Computed values

The reaction GaCl3* + NH3(g) → GaCl3(NH3)* at a top Ga atom (originally bonded to 3 O) on clean (010) facet of β-Ga2O3 (periodic surface cell, 1.37 nm² in area) was studied in HSE06-D3(BJ)//r2SCAN+rVV10 (remark: not checked against measurements; a state may be metastable; the surface is metastable, as it has a lower form), where its reaction energy of the ligand's uptake equals -0.83 eV.
Within r2SCAN+rVV10, the reaction HfCl3* + F* + HCl(g) → HfCl4* + HF(g) at the added Hf atom (originally bonded to 6 F) on HfF4(100) with a single HfF4 unit added (periodic surface cell, 1.52 nm² in area) (remark: not checked against measurements; a state may be metastable) is found to have a reaction energy of the ligand's uptake of 0.42 eV.
Within RPBE//r2SCAN+rVV10, the reaction CuCl* + PF3(g) → CuCl(PF3)* at the added Cu atom (originally bonded to 3 Cu) on (111) surface of copper with one adatom (periodic surface cell, 1.37 nm² in area) (remark: not checked against measurements) is found to have a reaction energy of the ligand's uptake of -0.43 eV.
Within RPBE//r2SCAN+rVV10, the reaction ZrCl3* + F* + SiCl4(g) → ZrCl4* + SiFCl3(g) at a top Zr atom (originally bonded to 6 F) on (-111)-oriented β-ZrF4 surface (periodic surface cell, 1.80 nm² in area) (remark: not checked against measurements; a state may be metastable) is found to have a reaction energy of the ligand's uptake of 0.80 eV.
The reaction Ga(acac)2* + F* + Sn(acac)2(g) → Ga(acac)3* + SnF(acac)(g) at a top Ga atom (originally bonded to 5 F) on amorphous-state GaF3 (periodic surface cell, 1.39 nm² in area) was studied in ωB97M-V//r2SCAN+rVV10 (remark: not checked against measurements; a state may be metastable; crowded by its periodic images; one site of one small amorphous model), where its reaction energy of the ligand's uptake equals -0.13 eV.
The reaction Al(hfac)2* + Hhfac(g) → Al(hfac)3* + H* (on O) at a top Al atom (originally bonded to 3 O) on bare α-Al2O3(0001) (1.37 nm² cell) was studied in rev-vdW-DF2//r2SCAN+rVV10 (remark: not checked against measurements; a state may be metastable; crowded by its periodic images), where its reaction energy of the ligand's uptake equals -2.22 eV.
The reaction InI* + F* + SiI4(g) → InI2* + SiFI3(g) at a top In atom (originally bonded to 6 F) on InF3(01-12) surface (periodic surface cell, 1.17 nm² in area) was studied in HSE06-D3(BJ)//r2SCAN+rVV10 (remark: not checked against measurements; a state may be metastable), where its reaction energy of the ligand's uptake equals -0.58 eV.
The reaction Sn(hfac)2* + F* + Hhfac(g) → Sn(hfac)3* + HF(g) at a top Sn atom (originally bonded to 6 F) on SnF4(001) surface (periodic surface cell, 1.65 nm² in area) was studied in ωB97M-V//r2SCAN+rVV10 (remark: not checked against measurements; a state may be metastable; crowded by its periodic images), where its reaction energy of the ligand's uptake equals 1.03 eV.
Within RPBE//r2SCAN+rVV10, the reaction Hf(OCH3)3* + CH3OH(g) → Hf(OCH3)4* + H* (on O) at a top Hf atom (originally bonded to 5 O) on clean amorphous HfO2 surface (periodic surface cell, 1.19 nm² in area) (remark: not checked against measurements; a state may be metastable; one patch of a glass that a learned potential made) is found to have a reaction energy of the ligand's uptake of 0.24 eV.
The reaction Sc* + F* + SiI4(g) → ScI* + SiFI3(g) at a top Sc atom (originally bonded to 5 F) on ScF3(100) (5-fold-coordinated site) (periodic surface cell, 1.62 nm² in area) was studied in rev-vdW-DF2//r2SCAN+rVV10 (remark: not checked against measurements), where its reaction energy of the ligand's uptake equals -0.37 eV.
The reaction Mg* + DME(g) → Mg(DME)* (DME = 1,2-dimethoxyethane) at a top Mg atom (originally bonded to 5 Cl) on MgCl2(10-14) (1.56 nm² cell) was studied in r2SCAN+rVV10 (remark: not checked against measurements), where its reaction energy of the ligand's uptake equals -1.36 eV.
The reaction Cu* + N2H4(g) → Cu(N2H4)* at a top Cu atom (originally bonded to 4 Cl) on CuCl2(001) (1.67 nm² cell) was studied in rev-vdW-DF2//r2SCAN+rVV10 (remark: not checked against measurements; a lower magnetic state may exist; a state may be metastable; its electronic state is in doubt), where its reaction energy of the ligand's uptake equals -0.76 eV.
The reaction Al(NMe2)2* + F* + HNMe2(g) → Al(NMe2)3* + HF(g) at the added Al atom (originally bonded to 5 F) on α-AlF3(01-12) with one extra AlF3 formula unit (periodic surface cell, 1.92 nm² in area) was studied in rev-vdW-DF2//r2SCAN+rVV10 (remark: not checked against measurements), where its reaction energy of the ligand's uptake equals 1.23 eV.
The reaction Y(NMe2)* + F* + HNMe2(g) → Y(NMe2)2* + HF(g) at a top Y atom (originally bonded to 8 F) on YF3(010) surface (periodic surface cell, 1.66 nm² in area) was studied in ωB97M-V//r2SCAN+rVV10 (remark: not checked against measurements; a state may be metastable), where its reaction energy of the ligand's uptake equals 1.50 eV.
The reaction ZnCl2* + DME(g) → ZnCl2(DME)* (DME = 1,2-dimethoxyethane) at a top Zn atom (originally bonded to 3 O) on adsorbate-free wurtzite ZnO(10-10) (periodic surface cell, 1.34 nm² in area) was studied in HSE06-D3(BJ)//r2SCAN+rVV10 (remark: not checked against measurements; a state may be metastable), where its reaction energy of the ligand's uptake equals -1.23 eV.
Within RPBE//r2SCAN+rVV10, the reaction ZrCl2* + F* + HCl(g) → ZrCl3* + HF(g) at a top Zr atom (originally bonded to already come out onto the surface, 6.4 Å from its site, and has 6 F) on fluorinated m-ZrO2(-111) with 18.0 F/nm² (rebuilt surface, 1.33 nm² simulation cell) (remark: not checked against measurements; the surface has many rebuilt forms, and lower ones may exist; the surface is metastable, as it has a lower form) is found to have a reaction energy of the ligand's uptake of 0.37 eV.
The reaction Li* + F* + HCOOH(g) → Li(HCOO)* + HF(g) at a top Li atom (originally bonded to 5 F) on LiF(100) (1.18 nm² cell) was studied in r2SCAN+rVV10 (remark: not checked against measurements), where its reaction energy of the ligand's uptake equals 0.59 eV.
Within r2SCAN+rVV10, the reaction Si* + F* + HCl(g) → SiCl* + HF(g) at a top Si atom (originally bonded to 3 O and 1 F) on F-covered α-cristobalite SiO2(101), 4.9 F per nm² (periodic surface cell, 1.63 nm² in area) (remark: not checked against measurements) is found to have a reaction energy of the ligand's uptake of 0.54 eV.
Within RPBE//r2SCAN+rVV10, the reaction La* + F* + Sn(acac)2(g) → La(acac)* + SnF(acac)(g) at a top La atom (originally bonded to 9 F) on LaF3(0001) surface (periodic surface cell, 1.33 nm² in area) (remark: not checked against measurements) is found to have a reaction energy of the ligand's uptake of 0.17 eV.
Within RPBE//r2SCAN+rVV10, the reaction Ni(acac)* + Hacac(g) → Ni(acac)2* + H* (on O) at a top Ni atom (originally bonded to 5 O) on bare NiO(100) (1.38 nm² cell) (remark: not checked against measurements; crowded by its periodic images) is found to have a reaction energy of the ligand's uptake of 0.52 eV.
The reaction Mn* + Cl* + Hacac(g) → Mn(acac)* + HCl(g) at a top Mn atom (originally bonded to 5 Cl) on MnCl2(10-14) surface (periodic surface cell, 1.58 nm² in area) was studied in r2SCAN+rVV10 (remark: not checked against measurements), where its reaction energy of the ligand's uptake equals 0.18 eV.
Within RPBE//r2SCAN+rVV10, the reaction Sn(tfac)2* + Htfac(g) → Sn(tfac)3* + H* (on O) (tfac = trifluoroacetylacetonate) at a top Sn atom (originally bonded to 5 O) on pristine rutile SnO2(110) (periodic surface cell, 1.29 nm² in area) (remark: not checked against measurements; a state may be metastable; crowded by its periodic images; sensitive to the slab's thickness) is found to have a reaction energy of the ligand's uptake of 0.84 eV.
Within rev-vdW-DF2//r2SCAN+rVV10, the reaction Al* + F* + HCl(g) → AlCl* + HF(g) at a top Al atom (originally bonded to 4 F and 2 O) on amorphous-state AlOF (rebuilt surface, 1.39 nm² simulation cell) (remark: not checked against measurements; one site of one small amorphous model) is found to have a reaction energy of the ligand's uptake of 0.26 eV.
The reaction Hf* + F* + CH4(g) → Hf(CH3)* + HF(g) at a top Hf atom (originally bonded to 6 F) on HfF4(100) (1.52 nm² cell) was studied in HSE06-D3(BJ)//r2SCAN+rVV10 (remark: not checked against measurements), where its reaction energy of the ligand's uptake equals 2.19 eV.